First-principles data

| Compound | Symmetry | Case | Method | Remark | Result |
|---|---|---|---|---|---|
| Cu2Pd4AuSn | Amm2 | - | mBEEF | doubtful: it includes the strain energy of another functional's geometry | mixing enthalpy with respect to P-6m2 Cu₆AuSn and P-6m2 Pd₆AuSn -100.6 meV/atom |
| MgZnSe₂ | Cm, monoclinic | - | PBEsol | - | volumetric mass density 4.242 g cm⁻³; mean NN distance 2.475 Å; lattice parameter along the a axis 13.56 Å; lattice parameter b 4.080 Å; c-axis lattice parameter 7.113 Å; angle β between the conventional lattice vectors a and c 99.81 degrees |
| Zr2NiSi2 | C2/m | - | HSE06 | doubtful: it includes the strain energy of another functional's geometry | formation energy -1.01 eV atom⁻¹ |
| Ti₂TeSe₆ | C2/m, monoclinic | freestanding sheet, 2 layers | rVV10 | - | cleavage energy 0.41 J m⁻² |
| La₃ScO | R-3m, rhombohedral | O-site S, 1 in 7 | r²SCAN | - | substitution energy E_sub 2.41 eV |
| Sr₅Se₄Te | I4/m, tetragonal | (1 0 0) surface, 14.9 Å film | PBEsol+D3(BJ) | - | CBM depth below vacuum 1.96 eV |
| RuNi₂Cu₂ | R-3m, rhombohedral | (11-20) surface, 8.9 Å film | optB86b-vdW | - | vacuum work function 4.69 eV |
| CuInTeS | P1 | - | PET-OMat-S+D3(BJ) (machine-learned potential) | - | average volume per atom 25.0 Å³/atom |
| MgTiIrGa | F-43m, cubic | (1 1 0) surface, 15.3 Å film | PBEsol | - | vacuum work function 4.05 eV |
| Zn₁₀STe₉ | P1, triclinic | neutral vacancy on the Te sublattice (site 5 of 9), 40-atom cell, from the pure elements | PBEsol | - | formation energy E_f 2.88 eV |
| InAl₅As₆ | C2, monoclinic | neutral As on the In site, 48-atom cell, from the pure elements | LDA | doubtful: it includes the strain energy of another functional's geometry | formation energy E_f 1.68 eV |
| SrInB2O6 | R-3 | Al substituting for B, 1 in 8 | r²SCAN | - | lattice parameter along the a axis 4.973 Å; c-axis lattice parameter 17.35 Å; average of the 3 shortest interatomic distances from the doping site 1.820 Å; atomic volume change ΔΩ/Ω_0 -0.891 % |
| GaAl₃N₂As₂ | Pm, monoclinic | neutral Al on the Ga site, 32-atom cell, from the pure elements | r²SCAN | - | formation energy E_f -1.06 eV |
| Sc₄Au₂CuGa | R-3m, rhombohedral | - | PET-OMat-S (machine-learned potential) | - | formation energy -0.63 eV atom⁻¹ |
| Rb2AgRhCl6 | P-3m1 | (10-10) surface, 12.0 Å film | HSE06 | - | calculated direct gap E_g,dir 3.234 eV |
| ZnCdMnNbO₆ | P1, triclinic | - | HSE06 | - | aggregate shear-wave velocity V_S 3.367 km s⁻¹; Debye temperature Θ_D from the average sound velocity 498.2 K |